At the hybrid DFT (HSE06) level, Mg3La (Pm-3m) shows a DOS within ~0.2 eV of E_F of 0.814 states/eV per atom and an avg. Fermi velocity v_F of 5.053 10⁵ m/s.